Simulation summary

* interstitial H in amorphous In-Sn oxide (In:Sn = 5:1): HSE06 (remark: a learned potential made the glass; not checked against measurements; some of its traps are shallow in r2SCAN, and may ionise in a larger cell) standard deviation over sites of the energy as a hydroxyl beside two trapped electrons less that as a hydride (charge -1) 0.48 eV
* H_i in a-In-Mg-Zn-O (In:Mg:Zn = 3:1:2): r2SCAN (remark: a learned potential made the glass; not checked against measurements; some of its traps are shallow in r2SCAN, and may ionise in a larger cell) standard deviation over sites of the energy as a hydroxyl beside two trapped electrons less that as a hydride (charge -1) 0.38 eV